We ran r2SCAN with spin-orbit coupling on Ta8Y7LaSr16O48 (space group I4/m) and found that its Rashba contribution to the spin texture at the conduction band edge (r2SCAN) is 0.00 % and its valence-band-edge valley splitting calculated with r²SCAN is 0.000 meV.
When Rh48W23Sc (space group Pm) (NSP calculation) is calculated with DFT-r2SCAN, the theoretical band-gap energy is 0.00 eV.
When ZnNdGe (space group P6_3/mmc) is calculated with DFT-r2SCAN (remark: 4f moments left out), the magnetic moment is 0.00 μB/atom.
We ran HSE06+D3 on Ag2Al2Te3Se (space group C2) and found that its formation enthalpy is -0.46 eV/atom.
We ran DFT-r2SCAN on Hf5Re4In (space group P4/mmm) and found that its magnetic moment is 0.00 μB/atom.
When interstitial P in Zr2TaC3 (space group I4/mmm) is calculated with DFT-r2SCAN, the P-induced change in net cell magnetic moment (one atom added) is 0.00 Bohr magnetons.
When VAlO3 (space group R3c) is calculated with r2SCAN+rVV10, the largest local moment is 1.54 Bohr magnetons, the net magnetization is 0.50 T and the magnetic energy difference ΔE = E_other − EFM (lowest-energy other order) is 10 meV per magnetic atom.
We ran DFT-r2SCAN on Sc7WMo12O48 (space group P1) and found that its magnetic moment is 0.00 μB/atom.
We ran DFT-r2SCAN on GaZn3Zr2 (space group R-3m) and found that its magnetic moment is 0.00 μB/atom.
When Pd3Au4 (space group Immm) is calculated with r2SCAN+rVV10, the ρ is 16.33 g/cm3, the E_compound − E_competing phases is 4 meV atom⁻¹, the cohesive energy per atom is 4.19 eV/atom and the electronic DOS g(EF) is 0.42 per eV per atom.
We ran DFT-r2SCAN on NdZnAsO (space group P4/nmm) and found that its volume per atom is 18.4 Å³ per atom.
When α-hafnium molybdate is calculated with r2SCAN+U, the ρ is 4.66 g/cm3 and the E_compound − E_competing phases is -7 meV atom⁻¹.
We ran r2SCAN+rVV10 on BiPbS2F (space group P4/nmm) and found that its modulus of rigidity is 26 GPa and its Young's modulus E is 68 GPa.
We ran DFT-r2SCAN on Co12Na2P7 (space group P-6) and found that its theoretical band-gap energy is 0.00 eV.
When trivanadium tetrasulfide (V3S4) (space group P6_3/m) is calculated with DFT-r2SCAN, the modulus of rigidity is 47 GPa and the Young's modulus E is 111 GPa.
When magnesium germanium arsenide (MgGeAs2) (space group I-42d) (against: GaAs) is calculated with DD-RSH-CAM, the theoretical band gap energy Eg from DD-RSH-CAM is 1.69 eV.